At the DFT-PBE level, ZrTi3O8 (space group P1, No. 1) (ε_biax = -1% in the (001) plane) (remark: doubtful) shows a directional harmonic mean hole mass ⟨1/m_h*⟩⁻¹ of 3.073 m0.
At the rev-vdW-DF2 level, h-BN (space group P6_3/mmc, No. 194) (ε_biax = -1.5% in the (0001) plane) (remark: doubtful) shows a directional harmonic mean hole mass ⟨1/m_h*⟩⁻¹ of 0.916 m0.
According to DFT-PBEsol, NaYSn2O6 (space group P4/mmm, No. 123) has a directional harmonic mean hole mass ⟨1/m_h*⟩⁻¹ of 1.536 m0.
At the DFT-PBEsol level, Y2Sc2AlN5 (space group Cm, No. 8) (-1.2% axial strain in the [100] direction) shows a directional harmonic mean hole mass ⟨1/m_h*⟩⁻¹ of 0.525 m0, a strain energy of 1.827 meV per atom and a uniaxial tensile stress (negative in compression) of -3.956 GPa.
At the optB88-vdW level, ZrO2 (space group P4_2/nmc, No. 137) (remark: doubtful) shows a directional harmonic mean hole mass ⟨1/m_h*⟩⁻¹ of 1.526 m0.
According to DFT-PBEsol, Pb3F5Cl (space group Cmc2_1, No. 36) (under 4.5 GPa pressure) has a directional harmonic mean hole mass ⟨1/m_h*⟩⁻¹ of 4.455 m0.
According to DFT-PBEsol, a sheet of In3GaSe3S (under an in-plane biaxial strain of -0.75%) (remark: doubtful) has a directional harmonic mean hole mass ⟨1/m_h*⟩⁻¹ of 0.306 m0.
According to PBE+D3(BJ), MgSn3Cd2O6 (space group P4mm, No. 99) (under 3 GPa pressure) (remark: doubtful: the gap is so narrow that the bands may be inverted) has a directional harmonic mean hole mass ⟨1/m_h*⟩⁻¹ of 0.732 m0.
At the r²SCAN+rVV10 level, Na2TaNbO6 (space group R-3, No. 148) (-3% [0001] uniaxial strain, lateral dimensions fixed) (remark: doubtful) shows a directional harmonic mean hole mass ⟨1/m_h*⟩⁻¹ of 3.746 m0.
According to GLLB-SC, high quartz (SiO2) (remark: doubtful: the differences between the cells may be largely numerical noise or rounding) has a directional harmonic mean hole mass ⟨1/m_h*⟩⁻¹ of 5.371 m0.
According to optB88-vdW, Pb3Ti2SnO9 (space group P4/mmm, No. 123) (remark: doubtful) has a directional harmonic mean hole mass ⟨1/m_h*⟩⁻¹ of 0.517 m0.
According to DFT-r2SCAN, SnGeSi2O8 (space group P3, No. 143) has a directional harmonic mean hole mass ⟨1/m_h*⟩⁻¹ of 2.556 m0.